Task: estimate the r²SCAN+rVV10 result for a free-standing (101) slab of polar orthorhombic (Pca21) ZrO<sub>2</sub> with 8 cation layers (polar axis ∥ c, H<sub>2</sub>O adsorbed on both sides (2 per side per 37 Å² cell), the positive side losing 1 H⁺ per cell to the negative side) (remark: not checked against measurements).
Answer: average bond length of 2-fold coordinated O at the positive polar surface 1.99 angstrom, mean Bader charge of 2-coordinate oxygen at the positively polarised face -1.26 e, average bond length of 3-fold coordinated O at the positive polar surface 2.12 angstrom, mean Bader charge of 3-coordinate oxygen at the positively polarised face -1.33 e, avg. OH–cation bond length (OH bound to 1 cation, positive polar face) 1.98 angstrom and average QTAIM charge of OH with 1 cation neighbor at the surface with positive polarization charge -0.67 e

Q: What does r²SCAN+rVV10 give for a freestanding (011)-oriented antipolar Pbca Hf<sub>0.5</sub>Zr<sub>0.5</sub>O<sub>2</sub> thin film with a thickness of 7 cation layers (indices defined for lattice constants 10.0, 5.2, 5.1 Å, hafnium and zirconium occupying alternate planes, nothing adsorbed) (remark: not checked against measurements)?
A: The average M–O_2c bond length at the lower-vacuum-level surface is 2.01 angstrom, the mean Bader charge on O atoms coordinated by 2 cations on the lower-vacuum-level face is -1.26 e, the average M–O_3c bond length at the lower-vacuum-level surface is 2.14 angstrom and the mean Bader charge on O atoms coordinated by 3 cations on the lower-vacuum-level face is -1.32 e.

Q: What does r²SCAN+rVV10 give for an isolated SnO<sub>2</sub>(001) slab of 5 cation planes built from the α-PbO<sub>2</sub>-like Pbcn phase (indexed with a = 4.7 Å, b = 5.7 Å, c = 5.2 Å, no adsorbates) (remark: not checked against measurements)?
A: The mean bond distance from surface O to its 2 nearest-neighbor cations is 1.99 angstrom, the mean QTAIM charge of surface O with 2 nearest-neighbour cations is -1.20 e, the mean bond distance from surface O to its 3 nearest-neighbor cations is 2.13 angstrom and the mean QTAIM charge of surface O with 3 nearest-neighbour cations is -1.26 e.

Q: What does r²SCAN+rVV10 give for a free-standing (-111) slab of monoclinic (P21/c) HfO<sub>2</sub> with 3 cation layers (uncapped, lattice free to relax in plane, pre-relaxation areas) (remark: not checked against measurements)?
A: The mean bond distance from surface O to its 2 nearest-neighbor cations is 1.96 angstrom, the mean QTAIM charge of surface O with 2 nearest-neighbour cations is -1.21 e, the mean bond distance from surface O to its 3 nearest-neighbor cations is 2.11 angstrom, the mean QTAIM charge of surface O with 3 nearest-neighbour cations is -1.32 e, the mean bond distance from surface O to its 4 nearest-neighbor cations is 2.17 angstrom and the mean QTAIM charge of surface O with 4 nearest-neighbour cations is -1.35 e.